Calculated properties

Compound & System & Functional & Remark & Result \\
\hline
C in place of Si at the interface of SiO2 on Si(001), abrupt model & 1.69×10¹⁴ per cm² & r2SCAN & energies inside the oxide are probably several eV too high; an idealized interface; this method failed its lab check & energy relative to the main interface site (in place of Si, in the interior of Si) 0.86 eV; energy relative to the main interface site (in place of Si, in the sixth atomic layer of Si) 0.80 eV; energy relative to the main interface site (in place of Si, in the third atomic layer of Si) 0.82 eV; energy relative to the main interface site (in place of Si, in the second atomic layer of Si) 0.00 eV; energy relative to the main interface site (in place of Si, in the first atomic layer of Si) 4.08 eV; energy relative to the main interface site (in place of Si, in the interior of SiO2) 6.22 eV \\
Cl_i at the Al(001)/Ge(001) interface & 1.55·10¹⁴ at./cm² & HSE06 & another sort of site lies lower; a lone dopant may differ; an idealized interface; the same calculation in r2SCAN failed its lab check & energy relative to the main interface site (as an interstitial, in the interior of Ge) 2.26 eV; energy relative to the main interface site (as an interstitial, in the interface) 0.00 eV; energy relative to the main interface site (as an interstitial, in the interior of Al) 2.67 eV \\
Sn substituting for Ge or Si at the NiSi₀.₅Ge₀.₅(010)/Si₀.₅Ge₀.₅(001) interface & 1.62·10¹⁴ at./cm² & r2SCAN & an idealized interface; this method failed its lab check & energy relative to the main interface site (in place of Ge, in the first atomic layer of Si0.5Ge0.5) 0.00 eV; energy relative to the main interface site (in place of Ge, in the third atomic layer of NiSi0.5Ge0.5) 0.19 eV; energy relative to the main interface site (in place of Ge, in the interior of NiSi0.5Ge0.5) 0.35 eV \\
C-on-N substitutional defect at the interface of Al₀.₂₅Ga₀.₇₅N on (0001)-oriented GaN & 2.85·10¹⁴ at./cm² & r2SCAN & - & energy relative to the main interface site (in place of N, in the interior of GaN) 0.01 eV; energy relative to the main interface site (in place of N, in the sixth atomic layer of GaN) 0.01 eV; energy relative to the main interface site (in place of N, in the fourth atomic layer of GaN) 0.00 eV; energy relative to the main interface site (in place of N, in the second atomic layer of GaN) 0.01 eV; energy relative to the main interface site (in place of N, in the first atomic layer of Al0.25Ga0.75N) 0.08 eV; energy relative to the main interface site (in place of N, in the interior of Al0.25Ga0.75N) 0.35 eV \\
La impurity at the Co site of the CoSi₂(001)/Si₀.₅Ge₀.₅(001) heterointerface & 1.62·10¹⁴ at./cm² & HSE06 & another sort of site lies lower; the contact is strongly strained; a lone dopant may differ; an idealized interface; the same calculation in r2SCAN failed its lab check & energy relative to the main interface site (in place of Ge, in the interface) -1.37 eV; energy relative to the main interface site (in place of Co, in the interface) 0.00 eV; energy relative to the main interface site (in place of Co, in the interior of CoSi2) 2.56 eV \\
Si/Si₀.₇₅Ge₀.₂₅(001) heterojunction with Cu incorporated interstitially at the interface & 1.66·10¹⁴ at./cm² & HSE06 & the alloy is an ordered stand-in & energy relative to the main interface site (as an interstitial, in the interior of Si0.75Ge0.25) 0.08 eV; energy relative to the main interface site (as an interstitial, in the interface) 0.00 eV; energy relative to the main interface site (as an interstitial, in the interior of Si) 0.02 eV \\
In_Si at the CoSi(001)/Si(001) interface & 1.35·10¹⁴ at./cm² & r2SCAN & the contact is strongly strained; an idealized interface; this method failed its lab check & energy relative to the main interface site (in place of Si, in the interior of Si) 1.57 eV; energy relative to the main interface site (in place of Si, in the sixth atomic layer of Si) 1.43 eV; energy relative to the main interface site (in place of Si, in the third atomic layer of Si) 0.99 eV; energy relative to the main interface site (in place of Si, in the second atomic layer of Si) 0.00 eV; energy relative to the main interface site (in place of Si, in the first atomic layer of Si) 0.36 eV; energy relative to the main interface site (in place of Si, in the interior of CoSi) 3.13 eV \\
C in place of N at the interface of HfN(111) on GaN(0001) & 2.85×10¹⁴ per cm² & r2SCAN & a lone dopant may differ; an idealized interface; this method failed its lab check on Si and Ge & energy relative to the main interface site (in place of N, in the interior of GaN) 1.90 eV; energy relative to the main interface site (in place of N, in the sixth atomic layer of GaN) 1.74 eV; energy relative to the main interface site (in place of N, in the fourth atomic layer of GaN) 1.55 eV; energy relative to the main interface site (in place of N, in the second atomic layer of GaN) 1.11 eV; energy relative to the main interface site (in place of N, in the third atomic layer of HfN) 0.00 eV; energy relative to the main interface site (in place of N, in the interior of HfN) -0.33 eV \\
NiGe(010)/Ge(001) junction with Sc replacing Ni at the interface & 1.55·10¹⁴ at./cm² & r2SCAN & another sort of site lies lower; a lone dopant may differ; an idealized interface; this method failed its lab check & energy relative to the main interface site (in place of Ge, in the interior of Ge) 2.60 eV; energy relative to the main interface site (in place of Ni, in the second atomic layer of NiGe) 0.00 eV; energy relative to the main interface site (in place of Ge, in the second atomic layer of NiGe) -0.14 eV; energy relative to the main interface site (in place of Ni, in the third atomic layer of NiGe) 0.82 eV; energy relative to the main interface site (in place of Ge, in the third atomic layer of NiGe) -0.10 eV; energy relative to the main interface site (in place of Ni, in the interior of NiGe) 1.33 eV \\
Ge in place of Ga at the interface of Au(001) on GaAs(001) & 1.56×10¹⁴ per cm² & r2SCAN & an idealized interface; this method failed its lab check on Si and Ge & energy relative to the main interface site (in place of Ga, in the interior of GaAs) 0.93 eV; energy relative to the main interface site (in place of Ga, in the seventh atomic layer of GaAs) 0.78 eV; energy relative to the main interface site (in place of Ga, in the third atomic layer of GaAs) 0.30 eV; energy relative to the main interface site (in place of Ga, in the first atomic layer of GaAs) 0.00 eV \\
Cl as an interstitial at the interface of C49-TiSi2(131) on Si(111) & 1.3×10¹⁴ per cm² & HSE06 & another sort of site lies lower; a lone dopant may differ; an idealized interface; the same calculation in r2SCAN failed its lab check & energy relative to the main interface site (as an interstitial, in the interior of Si) 2.36 eV; energy relative to the main interface site (as an interstitial, in the interface) 0.00 eV; energy relative to the main interface site (in place of Si, in the first atomic layer of C49-TiSi2) -0.06 eV; energy relative to the main interface site (as an interstitial, in the interior of C49-TiSi2) 5.67 eV \\
P-on-As substitutional defect at the interface of In₀.₂₅Ga₀.₇₅As on (001)-oriented GaAs & 1.56·10¹⁴ at./cm² & HSE06 & - & energy relative to the main interface site (in place of As, in the interior of GaAs) 0.01 eV; energy relative to the main interface site (in place of As, in the fourth atomic layer of GaAs) 0.01 eV; energy relative to the main interface site (in place of As, in the first atomic layer of In0.25Ga0.75As) 0.00 eV; energy relative to the main interface site (in place of As, in the interior of In0.25Ga0.75As) 0.00 eV \\
chlorine interstitial at the MoSi₂(110)/Si(001) interface & 1.12·10¹⁴ at./cm² & HSE06 & another sort of site lies lower; an idealized interface; the same calculation in r2SCAN failed its lab check & energy relative to the main interface site (as an interstitial, in the interior of Si) 2.44 eV; energy relative to the main interface site (as an interstitial, in the interface) 0.00 eV; energy relative to the main interface site (in place of Si, in the interface) -0.41 eV; energy relative to the main interface site (as an interstitial, in the interior of MoSi2) 7.95 eV \\
Cu in an interfacial interstitial site of the Ge-on-Si(110) heterostructure & 1.59·10¹⁴ at./cm² & r2SCAN & another sort of site lies lower & energy relative to the main interface site (as an interstitial, in the interior of Si) -0.03 eV; energy relative to the main interface site (as an interstitial, in the interface) 0.00 eV; energy relative to the main interface site (in place of Ge, in the second atomic layer of Ge) -0.26 eV; energy relative to the main interface site (as an interstitial, in the interior of Ge) 0.45 eV; energy relative to the main interface site (in place of Ge, in the interior of Ge) -0.38 eV \\
Co in place of Ti at the interface of C54-TiSi2(010) on Si(001) & 1.35×10¹⁴ per cm² & HSE06 & another sort of site lies lower; the contact is strongly strained; an idealized interface; the same calculation in r2SCAN failed its lab check & energy relative to the main interface site (in place of Ti, in the first atomic layer of C54-TiSi2) 0.00 eV; energy relative to the main interface site (in place of Si, in the first atomic layer of Si) -1.08 eV; energy relative to the main interface site (in place of Ti, in the second atomic layer of C54-TiSi2) 0.16 eV; energy relative to the main interface site (in place of Ti, in the interior of C54-TiSi2) 1.38 eV \\
F as an interstitial at the interface of NiSi2(111) on Si(111), type B & 1.95×10¹⁴ per cm² & HSE06 & another sort of site lies lower; an idealized interface; the same calculation in r2SCAN failed its lab check & energy relative to the main interface site (as an interstitial, in the interior of Si) 0.80 eV; energy relative to the main interface site (as an interstitial, in the interface) 0.00 eV; energy relative to the main interface site (as an interstitial, in the interior of NiSi2) 2.06 eV \\